Computed values

According to r2SCAN meta-GGA, a neutral Cs_i center in orthorhombic CsGaH4 (space group #62) (calculated in a cell of 48 atoms) (remark: doubtful: the moment doesn't fit the electron count, so bands are partly filled on this k-mesh) has a net spin magnetic moment per cell of 0.750 Bohr magnetons and a maximum local spin moment of 0.029 Bohr magnetons.
According to DFT (PBEsol), an Al_In center in tetragonal AgCd2InS4 (space group #121) (1/5 substitution) has a substitution energy E_sub of -1.27 eV.
According to DFT (PBEsol), a neutral Ta-on-Y antisite (site 2 of 2) in Y3TaPt12 (space group P4/mmm) (32-atom cell) has a DOS near EF (about ±0.4 eV) of 0.338 states/eV per atom.
At the PET-OMat-S (machine-learned potential) level, P substituting for Te (next to 3 Ti) in TiMnTe4 (space group P-3m1) (1 in 16) (remark: doubtful: it includes the strain energy of another functional's geometry) shows a substitution energy E_sub of 0.55 eV.
At the HSE06 hybrid DFT level, the (010) surface of PdNiAu2Sn6 (space group P21/c) (6.4 Å film) shows a work function of 4.37 eV.
According to HSE06 hybrid DFT, the (100) surface of tetragonal ordered Mg0.4Cd0.6Se0.4Te0.6 (space group #119) (thickness t = 6.7 Å) has a nearest-neighbor distance averaged over all atoms of 2.685 Å, a film thickness (nucleus to nucleus) of 5.025 Å and a shortest nearest-neighbor distance of 2.610 Å.
According to DFT (PBEsol), orthorhombic SrBiAs (space group #63) has an enthalpy of formation of -0.71 eV per atom.
At the r2SCAN meta-GGA level, Ca substituting for La (next to 6 La and 6 Sc) in La2Sc (space group R32) (1 in 16) shows a DOS near EF (about ±0.4 eV) of 1.511 states/eV per atom.
According to HSE12s, a neutral Mn-on-P antisite in MnMoP2 (space group P63/mmc) (32-atom cell) (remark: doubtful: the result may owe much to the strain of another method's geometry) has a net spin magnetic moment per cell of 21.95 Bohr magnetons.
According to DFT (PBEsol), a Mg_Sc center in trigonal ScIn2N3 (space group #164) (1/4 substitution) (remark: doubtful) has a net spin magnetic moment per cell of 0.171 Bohr magnetons and a maximum local spin moment of 0.025 Bohr magnetons.
At the DFT (PBEsol) level, a Zr_Hf center in hexagonal Hf3N (space group #182) (1/18 substitution) shows a DOS near EF (about ±0.4 eV) of 0.558 states/eV per atom.
According to r²SCAN+D3(BJ), Hf2SnS5Se (space group Cm) has a volume per atom of 23.3 Å3/atom.
According to HSE06 hybrid DFT, rhombohedral La2Sc3 (space group #166) has a calculated VBM–CBM gap of 0.00 eV.
According to DFT (PBEsol), a thin (010)-oriented layer of Ag3O4 (trisilver tetroxide) (thickness ≈ 9 Å) has an a-axis length of 3.614 Å, a unit-cell parameter b of 5.634 Å, a nearest-neighbor distance averaged over all atoms of 2.001 Å and an out-of-plane distance between the outermost atoms of 7.815 Å.
At the r2SCAN meta-GGA level, the (110) surface of cubic MgZrZn2 (space group #225) (thickness t = 6.9 Å) shows a nearest-neighbor distance averaged over all atoms of 2.798 Å, a film thickness (nucleus to nucleus) of 4.995 Å and a shortest nearest-neighbor distance of 2.741 Å.
According to DFT-LDA, a N_O center (site 3 of 7) in triclinic K2Mo2O7 (dipotassium dimolybdate) (space group #2) (1/28 substitution) (remark: doubtful) has a calculated width of the largest electronic gap close to EF of 2.165 eV.